Computed values

Calculations on anti-CdI2-type Ti2O with HSE12s yield a mean density of states in a window of roughly ±0.4 eV centred on EF of 0.255 states/eV per atom.
With vdW-DF3-opt1, we obtain for a neutral Sn-on-Ca antisite in Ca2CoSn8 in P4/mmm (33-atom supercell) a mean density of states in a window of roughly ±0.4 eV centred on EF of 0.462 states/eV per atom.
With PET-OMat-S+D3(BJ) (machine-learned potential), we obtain for a neutral interstitial Cu atom in BeHgZn2Te4 in I-4 (32-atom cell, chemical potentials of the pure elements) a formation enthalpy of 1.54 eV.
Calculations on the (10-10) surface plane of AgAl5 in P-3m1 (t_film = 7.4 Å) with DFT (PBEsol) (remark: doubtful) yield a mean density of states in a window of roughly ±0.2 eV centred on EF of 0.379 states/eV per atom.
Calculations on a neutral Fe vacancy (next to 4 Co and 10 Fe) in Fe9Co2Pt in P4/mmm (24-atom supercell) with DFT (r2SCAN) yield a mean density of states in a window of roughly ±0.4 eV centred on EF of 0.521 states/eV per atom, an electron spin polarization in an energy window around EF of -51.19 %, a total spin moment ms of the cell of 56.13 μB and a largest local magnetic moment (spin contribution) of 3.049 μB.
With HISS, we obtain for substitutional Hg on the Zn site (site 1 of 4) in IrCuZn6 in Pmm2 (substituted fraction x = 1/24) a mean density of states in a window of roughly ±0.4 eV centred on EF of 0.225 states/eV per atom.
With mTASK, we obtain for substitutional F on the O site (next to 3 Na, 2 Ni and 1 Pb) in Na2NiPbO4 in P2/m (12.5% F doping) a total spin moment ms of the cell of 5 μB and a largest local magnetic moment (spin contribution) of 1.726 μB.
Calculations on Co8N in Fm-3m with DFT (PBEsol) yield a single-crystal elastic constant C44 of 134.0 GPa, a largest local magnetic moment (spin contribution) of 1.914 μB, a polycrystalline Poisson's ratio ν (Hill average) of 0.301, a longitudinal sound velocity vl (polycrystalline) of 6.664 km/s, a transverse wave speed cT in a polycrystalline solid of 3.556 km/s and a Debye characteristic temperature from elastic data of 550.7 K.
With PBEsol+DMFT, we obtain for HfNb2AlC2 in P63/mmc a largest persistent d-electron local moment in the paramagnet of 0.095 μB and a maximum short-time (τ = 0) d-shell moment of 1.687 μB.
Calculations on Ga2ScIn3N6 in P1 with PET-OMat-S (machine-learned potential) yield a bulk modulus K of 134 GPa.
With DFT (PBEsol), we obtain for substitutional Zn on the Mg site in BaSrMgIn in F-43m (substituted fraction x = 1/8) a substitutional energy of -0.12 eV.
Calculations on substitutional Si on the Cu site in orthorhombic Cu2GeSe3 in Imm2 (substituted fraction x = 1/10) with DFT (LDA) (remark: doubtful: the average over energy may be far from the value at the Fermi level itself, and can even change the other way) yield a mean density of states in a window of roughly ±0.4 eV centred on EF of 0.209 states/eV per atom.
Calculations on ordered Ga0.5Al0.5P in P2/m with DFT (r2SCAN) yield a volume per atom of 20.8 Å³/atom.
With TM, we obtain for Pb substituting for Al (site 1 of 2) in WPt12Al3 in P4/mmm (1 in 6) a mean density of states in a window of roughly ±0.4 eV centred on EF of 0.503 states/eV per atom.
Calculations on substitutional Sn on the Si site in Ti8Si2C3N3 in P-3m1 (16.7% Sn doping) with DFT (r2SCAN) yield a lattice parameter a of 3.036 angstrom, a c of 22.76 angstrom, a doped-site bond distance d_avg, averaged over the 12 nearest neighbours of 2.913 angstrom and a ΔV/V (per-atom volumes) of 1.368 %.
Calculations on Ga substituting for Co in C15 NbCo2 in Fd-3m (1 in 16) with SevenNet-l3i5 (machine-learned potential) yield a substitutional energy of -0.46 eV.